DFT results

amorphous oxide of In and Ga in the atomic ratio 1:2, Ga atom (neighbours O at 1.81, 1.85, 1.98 and 1.98 Å; nearest metal In at 2.90 Å; 4.48 Å from the defect) at an O vacancy holding one H (charge 0; as H on metal; the missing O was bonded to 1 In and 2 Ga; nearest metals Ga at 1.7 Å, Ga at 1.9 Å, Ga at 3.0 Å, Ga at 3.2 Å and In at 3.3 Å) by LAK on r2SCAN geometries (remark: not checked against measurements; a learned potential made the glass; it may ionize in a larger cell; the isotropic part lacks core polarization; this form is never the stable one in HSE06) → ⁶⁹Ga Fermi-contact hyperfine constant 1107 MHz, ⁶⁹Ga hyperfine tensor principal component with the smallest absolute value 1058 MHz, principal ⁶⁹Ga HFCC (middle in magnitude) 1060 MHz, ⁶⁹Ga HFC tensor principal value of greatest magnitude 1204 MHz
amorphous oxide of Ga and Zn in the atomic ratio 2:1, Ga atom (neighbours O at 1.85, 1.94, 1.95, 1.96 and 1.98 Å; nearest metal Ga at 3.09 Å; 4.43 Å from the defect) at an O vacancy (charge +1; the missing O was bonded to 2 Ga and 1 Zn; nearest metals Ga at 1.7 Å, Zn at 2.3 Å, Ga at 3.1 Å, Ga at 3.3 Å and Ga at 3.4 Å) by HSE06 on r2SCAN geometries (remark: not checked against measurements; a learned potential made the glass; it may ionize in a larger cell; this method's Ga and In couplings were 30 to 70% too small in two measured radicals; the isotropic part lacks core polarization; this form is never the stable one in HSE06) → ⁶⁹Ga Fermi-contact hyperfine constant 43.1 MHz, ⁶⁹Ga hyperfine tensor principal component with the smallest absolute value 42.3 MHz, principal ⁶⁹Ga HFCC (middle in magnitude) 42.8 MHz, ⁶⁹Ga HFC tensor principal value of greatest magnitude 44.1 MHz
Ga₂O₃ with an amorphous structure, Ga atom (neighbours O at 1.85, 1.87, 1.89, 1.97 and 2.12 Å; nearest metal Ga at 3.00 Å; 4.21 Å from the defect) at an O vacancy with one H 2.1 Å away (charge 0; as H on metal; the missing O was bonded to 2 Ga; the metals nearest to the vacant site are Ga at 1.2 Å, Ga at 2.2 Å, Ga at 3.2 Å, Ga at 3.5 Å and Ga at 3.5 Å) by r2SCAN (remark: not checked against measurements; a learned potential made the glass; this method's Ga and In couplings were 30 to 70% too small in two measured radicals; the isotropic part lacks core polarization; this form is never the stable one in HSE06) → ⁶⁹Ga Fermi-contact hyperfine constant 24.0 MHz, ⁶⁹Ga hyperfine tensor principal component with the smallest absolute value 22.7 MHz, principal ⁶⁹Ga HFCC (middle in magnitude) 23.2 MHz, ⁶⁹Ga HFC tensor principal value of greatest magnitude 26.2 MHz
amorphous InGaZnO_x (In/Ga/Zn molar ratio 2/3/1), Ga atom (neighbours O at 1.88, 1.91 and 1.91 Å; nearest metal Zn at 2.66 Å; 3.56 Å from the defect) with the most spin in its sphere at an O vacancy holding one H (charge 0; as H on metal; the missing O was bonded to 1 In, 2 Ga and 1 Zn; nearest metals Ga at 1.8 Å, Ga at 2.2 Å, In at 2.4 Å, Zn at 2.9 Å and Ga at 3.6 Å) by HSE06 on r2SCAN geometries (remark: not checked against measurements; a learned potential made the glass; it may ionize in a larger cell; this method's Ga and In couplings were 30 to 70% too small in two measured radicals; the isotropic part lacks core polarization; this form is never the stable one in HSE06) → ⁶⁹Ga Fermi-contact hyperfine constant 3236 MHz, ⁶⁹Ga hyperfine tensor principal component with the smallest absolute value 3180 MHz, principal ⁶⁹Ga HFCC (middle in magnitude) 3182 MHz, ⁶⁹Ga HFC tensor principal value of greatest magnitude 3345 MHz
amorphous InGaZnO_x (In/Ga/Zn molar ratio 1/3/2), Ga atom (neighbours O at 1.84, 1.84 and 1.90 Å; nearest metal Ga at 2.73 Å; 2.52 Å from the defect) with the most spin in its sphere at an O vacancy (charge +1; the missing O was bonded to 3 Ga; nearest metals Ga at 2.1 Å, Ga at 2.5 Å, Ga at 2.6 Å, Zn at 2.7 Å and Ga at 3.5 Å) by LAK on r2SCAN geometries (remark: not checked against measurements; a learned potential made the glass; the isotropic part lacks core polarization; this form is never the stable one in HSE06) → ⁶⁹Ga Fermi-contact hyperfine constant 1999 MHz, ⁶⁹Ga hyperfine tensor principal component with the smallest absolute value 1927 MHz, principal ⁶⁹Ga HFCC (middle in magnitude) 1930 MHz, ⁶⁹Ga HFC tensor principal value of greatest magnitude 2140 MHz
amorphous oxide of Ga and Zn in the atomic ratio 1:1, Ga atom (neighbours O at 1.84, 1.85, 1.85 and 1.89 Å; nearest metal Zn at 3.19 Å; 4.93 Å from the defect) at an O vacancy holding one H (charge 0; as H on metal; the missing O was bonded to 1 Ga and 3 Zn; nearest metals Zn at 1.8 Å, Zn at 1.9 Å, Ga at 1.9 Å, Ga at 2.9 Å and Zn at 3.0 Å) by LAK on r2SCAN geometries (remark: not checked against measurements; a learned potential made the glass; it may ionize in a larger cell; the isotropic part lacks core polarization; this form is never the stable one in HSE06) → ⁶⁹Ga Fermi-contact hyperfine constant 162 MHz, ⁶⁹Ga hyperfine tensor principal component with the smallest absolute value 158 MHz, principal ⁶⁹Ga HFCC (middle in magnitude) 159 MHz, ⁶⁹Ga HFC tensor principal value of greatest magnitude 169 MHz
amorphous Ga-Zn oxide (Ga:Zn = 5:1), Ga atom (neighbours O at 1.86, 1.93 and 1.99 Å; nearest metal Ga at 2.94 Å; 3.07 Å from the defect) with the most spin in its sphere at an O vacancy holding one H (charge 0; as H on metal; the missing O was bonded to 2 Ga and 1 Zn; nearest metals Ga at 1.6 Å, Zn at 2.1 Å, Ga at 2.8 Å, Ga at 3.1 Å and Ga at 3.2 Å) by r2SCAN (remark: not checked against measurements; a learned potential made the glass; this method's Ga and In couplings were 30 to 70% too small in two measured radicals; the isotropic part lacks core polarization; this form is never the stable one in HSE06) → ⁶⁹Ga Fermi-contact hyperfine constant 3870 MHz, ⁶⁹Ga hyperfine tensor principal component with the smallest absolute value 3810 MHz, principal ⁶⁹Ga HFCC (middle in magnitude) 3813 MHz, ⁶⁹Ga HFC tensor principal value of greatest magnitude 3986 MHz
underdense amorphous InGaZnO₄ of density 5.53 g/cm³, Ga atom (neighbours O at 1.83 and 1.86 Å; H at 1.73 Å; nearest metal Zn at 3.00 Å; 1.73 Å from the defect) with the most spin in its sphere at an O vacancy holding one H (charge 0; as H on metal; the missing O was bonded to 1 Ga and 2 Zn; nearest metals Zn at 1.6 Å, Zn at 1.8 Å, Ga at 2.2 Å, Zn at 3.3 Å and Ga at 3.3 Å) by LAK on r2SCAN geometries (remark: not checked against measurements; a learned potential made the glass; the isotropic part lacks core polarization; this form is never the stable one in HSE06) → ⁶⁹Ga Fermi-contact hyperfine constant 3442 MHz, ⁶⁹Ga hyperfine tensor principal component with the smallest absolute value 3355 MHz, principal ⁶⁹Ga HFCC (middle in magnitude) 3359 MHz, ⁶⁹Ga HFC tensor principal value of greatest magnitude 3611 MHz
amorphous InGaZnO_x (In/Ga/Zn molar ratio 3/1/1), Ga atom (neighbours O at 1.84, 1.90 and 1.91 Å; nearest metal In at 3.03 Å; 1.87 Å from the defect) with the most spin in its sphere at an O vacancy with one H 2.2 Å away (charge 0; as H on metal; the missing O was bonded to 2 In and 1 Ga; the metals nearest to the vacant site are In at 1.7 Å, Ga at 1.9 Å, In at 2.9 Å, Zn at 3.2 Å and In at 3.4 Å) by r2SCAN (remark: not checked against measurements; a learned potential made the glass; it may ionize in a larger cell; this method's Ga and In couplings were 30 to 70% too small in two measured radicals; the isotropic part lacks core polarization; this form is never the stable one in HSE06) → ⁶⁹Ga Fermi-contact hyperfine constant 1154 MHz, ⁶⁹Ga hyperfine tensor principal component with the smallest absolute value 1109 MHz, principal ⁶⁹Ga HFCC (middle in magnitude) 1111 MHz, ⁶⁹Ga HFC tensor principal value of greatest magnitude 1242 MHz
amorphous oxide of In and Ga in the atomic ratio 1:5, Ga atom (neighbours O at 1.86, 1.90, 1.91 and 1.97 Å; nearest metal Ga at 2.79 Å; 1.82 Å from the defect) at an O vacancy with one H 3.0 Å away (charge 0; as H on metal; the missing O was bonded to 3 Ga; the metals nearest to the vacant site are Ga at 1.6 Å, Ga at 1.8 Å, Ga at 2.2 Å, Ga at 3.5 Å and Ga at 3.5 Å) by HSE06 on r2SCAN geometries (remark: not checked against measurements; a learned potential made the glass; this method's Ga and In couplings were 30 to 70% too small in two measured radicals; the isotropic part lacks core polarization; this form is never the stable one in HSE06) → ⁶⁹Ga Fermi-contact hyperfine constant 391 MHz, ⁶⁹Ga hyperfine tensor principal component with the smallest absolute value 366 MHz, principal ⁶⁹Ga HFCC (middle in magnitude) 370 MHz, ⁶⁹Ga HFC tensor principal value of greatest magnitude 438 MHz
amorphous oxide of Ga and Zn in the atomic ratio 1:2, Ga atom (neighbours O at 1.83, 1.86, 2.00 and 2.19 Å; H at 1.67 Å; nearest metal Ga at 2.96 Å; 1.67 Å from the defect) at an O vacancy holding one H (charge 0; as H on metal; the missing O was bonded to 2 Ga and 1 Zn; nearest metals Zn at 1.7 Å, Ga at 2.1 Å, Ga at 2.1 Å, Ga at 3.4 Å and Zn at 3.4 Å) by r2SCAN (remark: not checked against measurements; a learned potential made the glass; it may ionize in a larger cell; this method's Ga and In couplings were 30 to 70% too small in two measured radicals; the isotropic part lacks core polarization; this form is never the stable one in HSE06) → ⁶⁹Ga Fermi-contact hyperfine constant 379 MHz, ⁶⁹Ga hyperfine tensor principal component with the smallest absolute value 360 MHz, principal ⁶⁹Ga HFCC (middle in magnitude) 361 MHz, ⁶⁹Ga HFC tensor principal value of greatest magnitude 417 MHz
amorphous InGaZnO_x (In/Ga/Zn molar ratio 4/2/3), Ga atom (neighbours O at 1.85, 1.94, 1.98 and 2.09 Å; H at 1.69 Å; nearest metal Zn at 2.82 Å; 1.69 Å from the defect) at an O vacancy holding one H (charge 0; as H on metal; the missing O was bonded to 2 In and 1 Zn; nearest metals Zn at 1.9 Å, In at 1.9 Å, In at 2.9 Å, In at 2.9 Å and Ga at 3.2 Å) by HSE06 on r2SCAN geometries (remark: not checked against measurements; a learned potential made the glass; this method's Ga and In couplings were 30 to 70% too small in two measured radicals; the isotropic part lacks core polarization; this form is never the stable one in HSE06) → ⁶⁹Ga Fermi-contact hyperfine constant 255 MHz, ⁶⁹Ga hyperfine tensor principal component with the smallest absolute value 239 MHz, principal ⁶⁹Ga HFCC (middle in magnitude) 240 MHz, ⁶⁹Ga HFC tensor principal value of greatest magnitude 285 MHz